Calculated properties

transition-state theory on ωB97M-V//r²SCAN+rVV10 predicts that the reaction [CH3S]* + HfCl4 → Cl* + [CH3S]HfCl3 at a full inhibitor layer of methanethiol (bound by MeSH + OH* → CH3S* + H2O; 3.3 per nm²), less one molecule per cell, on a-HfO2 (6.7 OH/nm²) (surface cell area 1.19 nm², p = 10 Pa) (remark: not checked against measurements; from a constrained structure, not a true saddle; in the adsorbed product the ligand only bridges to the surface; one patch of a glass that a learned potential made; the true top may be higher; with estimated vibrations) has a log₁₀ of the net reaction rate per surface site (s⁻¹) at 150 °C, side reactions ignored of -1.3, a log₁₀ of the net reaction rate per surface site (s⁻¹) at 250 °C, side reactions ignored of 1.6 and a log₁₀ of the net reaction rate per surface site (s⁻¹) at 350 °C, side reactions ignored of 3.9.

r²SCAN+rVV10 gives the reaction [C3H2N2]H* + Ru(EtCp)2 → [C3H2N2]Ru(EtCp)* + EtCpH (Ru(EtCp)2 = bis(ethylcyclopentadienyl)ruthenium) at a full inhibitor layer of imidazole (bound by imidazole → C3H3N2* + ½ H2; 6.1 per nm²), less one molecule per cell, on Cu (111), bare (lateral cell area: 1.48 nm²) (remark: not checked against measurements; a higher saddle may lie on the way; a spectator ligand has slipped on or left its metal; an unconfirmed saddle) a transition-state energy referenced to the reactants at infinite separation of 3.02 eV and an E_a from the adsorbed state of 3.81 eV.

optB88-vdW//r²SCAN+rVV10 predicts that the reaction MoO2Cl2 → MoO2Cl* + Cl* at a full inhibitor layer of pinacolborane (bound by HBpin → BC6H12O2* + ½ H2; 2.6 per nm²) on Mo (110), bare (lateral cell area: 1.54 nm²) (remark: not checked against measurements; other bonds change too) has a reaction energy from the separated reactants to the adsorbed products of -2.92 eV.

transition-state theory on rev-vdW-DF2//r²SCAN+rVV10 predicts that tricarbonyl(trimethylenemethane)ruthenium adsorbed on (110)-oriented silicon terminated with one hydrogen per topmost surface atom (surface cell area 1.25 nm², p = 10 Pa) (remark: not checked against measurements) has a log10 of the equilibrium fractional coverage of the molecular (non-dissociated) precursor state at 250 °C, ignoring its reactions of -10.3.

transition-state theory on r²SCAN+rVV10 gives the reaction TiI4 → TiI3* + I* at a full inhibitor layer of aniline (bound by aniline → C6H6N* + ½ H2; 4.5 per nm²), less one molecule per cell, on bare TiN(100) surface (surface cell area 1.78 nm², p = 10 Pa) (remark: not checked against measurements; from a constrained structure, not a true saddle; the top may be a constrained point on the way into the layer; with estimated vibrations) an Arrhenius parameter E_a for the rate constant from the adsorbed state at 400 °C of 0.68 eV, a log10(A / s⁻¹) for the reaction from the adsorbed state at 400 °C of 12.2, a log10(k/s⁻¹) from the adsorbed state at 400 °C of 7.1, a base-10 logarithm of the reverse rate coefficient in s⁻¹ at 400 °C of 3.6 and a lg(r_f / s⁻¹) per site, reverse reaction excluded, T = 400 °C of -2.0.

transition-state theory on rev-vdW-DF2//r²SCAN+rVV10 gives H2 adsorbed on a full inhibitor layer of methanethiol (bound by MeSH → CH3S* + ½ H2; 6.3 per nm²) on bare Ru(0001) (1.57 nm² cell, gas at 10 Pa) (remark: r2SCAN+rVV10 missed its lab check on layers' densities and losses) a log10 of the equilibrium fractional coverage of the molecular (non-dissociated) precursor state at 250 °C, ignoring its reactions of -9.1.

HSE06-D3(BJ)//r²SCAN+rVV10 predicts that tricarbonyl(trimethylenemethane)ruthenium adsorbed on a full inhibitor layer of (dimethylamino)trimethylsilane (bound by SiMe3(NMe2) → SiMe3(NMe2)*; 0.9 per nm²) on Al2O3 (amorphous, 7.2 surface F per nm²) (lateral cell area: 1.11 nm²) (remark: not checked against measurements; one patch of a glass that a learned potential made; the slab has a lower form) has an adsorption energy for molecular (undissociated) adsorption, negative if favourable of -0.91 eV.

optB88-vdW//r²SCAN+rVV10 predicts that MoCl5 adsorbed on a full inhibitor layer of octylphosphonic acid (bound by OctPO3H2 → PC8H18O3* + ½ H2; 5.4 per nm²), less one molecule per cell, on W (110), bare (lateral cell area: 1.48 nm²) (remark: not checked against measurements; includes a rearrangement of the surface; the adsorbed precursor is ionized, so this holds only at about one per cell; the reference layer relaxed to a lower form) has an adsorption energy for molecular (undissociated) adsorption, negative if favourable of -1.62 eV.